1. O4 Pt1 Zn2 (space group Cmmm): MACE-MPA-0 (machine-learned potential) ΔE$_f$ -1.11 eV per atom